DFT results

tetragonal (P42/nmc) ZrO2 with Gd on 6.25% of the cation sites and compensating vacancies on 1.56% of the O sites, clamped to the polar phase's (111) plane at +2% biaxial strain, in its own lowest orientation, one quasi-random Zr30Gd2O63 cell; r²SCAN+rVV10 (remark: the tetragonal cell is distorted, and is tetragonal only on average); mean BEC of Gd 4.05 e; mean BEC of Zr 5.36 e; mean BEC of O -2.68 e
β-Ga2O3(-201) capped with amorphous Al2O3, O vacancy with added F (charge +1; 0.9 Å into the amorphous Al2O3 from the interface; nearest its centre are F at 0.0 Å, Al at 1.8 Å and Al at 1.8 Å) in a stack; PBEsol on HSE06 geometries (remark: atoms' shifts narrowly missed their lab check; one small model of the interface; the glass has partly ordered); mean initial-state Al 2p core-electron binding energy shift (ΔCEBE) induced by the defect on 2 atoms lying 1.8 Å from its centre 0.95 eV; defect-induced Al 2p BE shift in the initial-state approximation (one atom, 2.6 Å from the defect center) 0.49 eV; defect-induced O 1s BE shift in the initial-state approximation (one atom, 2.6 Å from the defect center) 0.49 eV; initial-state ΔBE(O 1s) due to the defect (avg. of 2 atoms, lower ΔBE of 2 site types 2.7 Å from defect center) 0.36 eV; defect-induced initial-state O 1s binding-energy shift for one atom 2.7 Å from the defect center (higher-valued of 2 site types at that distance) 0.49 eV; defect-induced ΔEB(O 1s) (initial state, one atom 2.8 Å from the defect center, lower of 2 distinct values there) 0.44 eV
SiO2-covered Si3N4, N atom (bonded to 1 H at 1.01 Å and 2 Si at 1.71 Å; 0.4 Å into the amorphous Si3N4 from the interface) in a stack; PBEsol ΔSCF on HSE06 geometries (remark: atoms' shifts narrowly missed their lab check; one small model of the interface); core-level shift (CLS) of N 1s from its mean binding energy at interior sites of the amorphous Si3N4 0.81 eV; initial-state component of the nitrogen 1s chemical shift from the mean peak position inside the amorphous Si3N4 0.20 eV; total minus initial-state N 1s core-level shift (both relative to the mean line inside the amorphous Si3N4) 0.61 eV
amorphous InGaZnO_x (In/Ga/Zn molar ratio 4/2/3), O atom (bonded to 1 In and 2 Zn; to 1 In, 1 Ga and 2 Zn without the defect; 3.22 Å from the defect) at interstitial H (charge -1; as a hydroxyl; nearest metals Zn at 2.3 Å, Ga at 2.5 Å, Zn at 2.6 Å, In at 2.8 Å and Zn at 2.9 Å); LAK on r²SCAN geometries (remark: such values missed their lab check; a learned potential made the glass; it may ionize in a larger cell; metals trap two of the electrons, and in HSE06 such forms are almost never as stable as charge +1; includes a lasting rearrangement of the glass); ¹⁷O NMR quadrupolar coupling parameter C_Q 4.30 MHz
a-MoO3 with 4.1 OH/nm² (Mo native oxide model), tricarbonyl(trimethylenemethane)ruthenium adsorbed on a full inhibitor layer of acetic acid (bound by AcOH + OH* → C2H3O2* + H2O; 4.1 per nm²), less one molecule per cell,, in-plane cell area 1.46 nm², pressure of the gas 10 Pa; transition-state theory on optB88-vdW//r²SCAN+rVV10 (remark: not checked against measurements; a structure isn't fully relaxed; one patch of a glass that a learned potential made; the reference layer relaxed to a lower form; with estimated vibrations); log10(θ) at adsorption-desorption equilibrium for the intact molecule, 250 °C, reactions ignored -7.6
amorphous indium zinc oxide with an atomic In:Zn ratio of 1:1, O atom (neighbours Zn at 1.93 Å (which has 5 O), In at 1.99 Å (5 O), In at 2.11 Å (6 O)), pristine, quenched model 3, 1 eV broadening, energies calibrated against the measured ZnO peak; r²SCAN with half a core hole (remark: such values missed their lab check; a learned potential made the glass); O K-edge XANES onset energy at σ = 0.25 Mb 531.17 eV; centroid energy of the O K-edge absorption spectrum between 528 and 548 eV 538.58 eV; energy position of peak 1 of 4 in the O K-edge X-ray absorption near-edge structure 533.5 eV; O K-edge photoabsorption peak location (no. 2 of 4) 538.1 eV; photon energy at the 3rd of 4 O K-edge absorption maxima 540.8 eV; E_peak (O K-edge XAS, peak 4 of 4) 546.4 eV
Si(100)-(2×1) with two Cl per dimer, one on each dimer atom, reaction Cl* + AsH3 → AsH2* + HCl, 1.18 nm² surface unit cell; ωB97M-V//r²SCAN+rVV10 with a CCSD(T) cluster correction (remark: not checked against measurements; the gaseous product is hardly bound there); reaction energy from the separated reactants to the adsorbed products 0.39 eV
amorphous gallium zinc oxide with an atomic Ga:Zn ratio of 2:1, O atom (bonded to 2 Ga and 1 Zn at 1.85 to 1.99 Å), melt-quench model no. 1, without defects; DFT (r2SCAN) (remark: such values missed their lab check; a learned potential made the glass); ¹⁷O NMR quadrupolar coupling parameter C_Q 4.44 MHz; η (EFG) 0.51